Computed values

crystal	space group	case	functional	computed electronic band gap of the surface [eV]
Ca3PI3(310) slab	I4132	half a plane of Ca2P2I2 termination above Ca	r2SCAN+rVV10	1.68